{"formula": "monoclinic ScAgF4(010)", "sg": "P2_1/c, #14", "case": "t_film = 12.9 Å", "xc": "AM05", "valence band maximum below the vacuum level [eV]": 6.18}